Computed values

Calculations on wurtzite GaP (P63mc) (+1.5% biaxial strain in the (10-10) plane, other dimensions held) with r2SCAN yield a strain energy E<sub>s</sub> of 6.031 meV atom⁻¹ and a half-trace of the in-plane stress tensor (compression negative) of 3.075 GPa.